Simulation summary

InGaZnO₄ in a low-density amorphous state at 5.53 g/cm³, Zn atom (bonded to 4 O; 3.79 Å from the defect) at an O vacancy holding one H (charge -1; as H on metal; the missing O was bonded to 1 In, 1 Ga and 2 Zn; nearest metals Zn at 1.9 Å, Ga at 1.9 Å, In at 2.3 Å, Zn at 2.4 Å and Ga at 3.5 Å)
functional: r2SCAN
remark: not checked against measurements; a learned potential made the glass; it may ionize in a larger cell; metals trap two of the electrons, and in HSE06 such forms are almost never as stable as charge +1; without the cell's charged background, about 0.2 eV higher per unit of positive charge; with the core hole its sign may differ
initial-state zinc 1s core-electron binding energy minus its mean value in the film without defects: -0.03 eV
defect-induced initial-state shift in the Zn 1s binding energy of the same atom: -0.01 eV